Calculated properties

When orthorhombic Ti5Nb3 (Pmm2) is calculated with r2SCAN, the bulk modulus is 121 GPa.